At the r²SCAN level, Ir₃AgZn₂Al₂ (space group P4/mmm, tetragonal) shows a magnetic moment per atom of 0.00 μ_B/atom.

According to PBEsol, HfWB₂ (space group Amm2, orthorhombic) has a magnetic moment per atom of 0.00 μ_B/atom.